Simulation summary

Crystal  Symmetry  System  Method  Volume [Å³ per atom]
GaCoF6  R-3  at 10 GPa  PBEsol  10.2
ScAuNiGa  P63mc  -  r2SCAN  16.3